Simulation summary

Within PBE0-D3(BJ), gaseous WHF3 is found to have a W-H distance (centre to ligand) of 1.665 Å, a W-F distance (centre to ligand) of 1.855 Å, an intrinsic atomic orbital charge on the central W of 1.57 e and a Bader charge on the central W of 2.24 e. Within ωB97X-D3(BJ), gaseous WHF3⁻ (doublet, anion of: trifluorohydridotungsten) (remark: a ground state's spin is unsure) is found to have a W-H distance of 1.783 Å, a shortest W-F distance (center to ligand) of 1.865 Å, a longest W-F distance (center to ligand) of 1.982 Å, a smallest F-W-F angle of 91 degrees, a largest F-W-F angle of 177 degrees and a smallest F-W-H angle of 89 degrees.